{"compound": "GeHfO₄", "space_group": "P2₁", "method": "DFT-PBE", "E_f [eV per atom]": -2.43}
{"compound": "LiLaTi₂O₆", "space_group": "I4̄2m", "system": "at p = 6 GPa", "method": "DFT-PBEsol", "remark": "doubtful", "conduction-band effective mass [m₀]": 0.72}
{"compound": "InScMn2O6", "space_group": "P-3m1", "system": "-3.6% biaxial strain in the (0001) plane", "method": "DFT-PBEsol", "net magnetic moment μ [μB per atom]": 0.71}
{"compound": "Mn3Ni2AgP3", "space_group": "Amm2", "system": "+0.8% biaxial strain in the (001) plane", "method": "DFT (LDA)", "net magnetic moment μ [μB per atom]": 0.69}
{"compound": "Cs₂MnCo₂O₄", "space_group": "Cc", "method": "PBE+U", "cell volume per atom [Å³ per atom]": 17.7}
{"compound": "Mg3ZnO4", "space_group": "R-3m", "system": "+0.5% uniaxial strain along [11-20]", "method": "DFT-PBE", "cell volume per atom [Å³ per atom]": 9.8}
{"compound": "Nb6Co16Si7", "space_group": "Fm-3m", "method": "DFT-PBE", "lattice parameter along the a axis [Å]": 11.19, "experiment": "a = 11.235 Å (Mg6Cu16Si7 type)"}
{"compound": "hexagonal diamond silicon", "space_group": "P6₃/mmc", "system": "ε_[11̄00] = -1%, uniaxial", "method": "DFT-PBEsol", "frequency of the lowest Γ-point optical mode (negative values denote imaginary frequencies) [cm-1]": 93.41}
{"compound": "Sb2SSeTe", "space_group": "R3m", "system": "+1.5% biaxial strain in the (0001) plane", "method": "PBE+D3", "cell volume per atom [Å³ per atom]": 28.5}
{"compound": "Ba4Cu2O3S3", "space_group": "Cm", "method": "DFT-PBE", "remark": "doubtful: the gap is so narrow that the bands may be inverted", "reciprocal of the direction-averaged inverse hole effective mass [m₀]": 0.240}
{"compound": "ordered ZnS₀.₅Se₀.₂₅Te₀.₂₅", "space_group": "P3m1", "system": "P3m1 configuration, 20% heteroatomic pairs", "method": "DFT-PBE", "lattice parameter along the a axis [Å]": 4.031, "c-axis lattice parameter [Å]": 13.23, "ρ [g/cm3]": 4.746, "mean NN distance [Å]": 2.424}
{"compound": "Sc₂In₂AlGaN₆", "space_group": "Pm", "system": "+1% biaxial (010) strain at constant perpendicular cell length", "method": "PET-MAD-S 1.6 (machine-learned potential)", "strain energy [meV atom⁻¹]": 3.613, "average in-plane normal stress (+ tensile, − compressive) [GPa]": 5.110}
{"compound": "YGaN₂", "space_group": "P4̄m2", "method": "DFT (LDA)", "single-crystal elastic constant C13 [GPa]": 123.5, "single-crystal elastic constant C33 [GPa]": 178.3, "single-crystal elastic constant C44 [GPa]": 22.38}
{"compound": "CdPbS₂", "space_group": "R3m", "system": "in the CdHgS₂ lattice", "method": "DFT-PBE", "remark": "without LO-TO splitting", "highest optical phonon frequency at Γ [cm-1]": 319}
{"compound": "PbSn₄S₅", "space_group": "I4/mmm", "system": "(001)-plane biaxial strain: +1.6%", "method": "hybrid DFT (HSE06)", "theoretical band gap [eV]": 0.28}
{"compound": "Sc₂RuBiO₆", "space_group": "R3", "system": "(0001)-plane biaxial strain: +1.5%", "method": "DFT-PBEsol", "remark": "doubtful: the smearing may have much effect on the result", "net magnetic moment μ [μB per atom]": 0.10}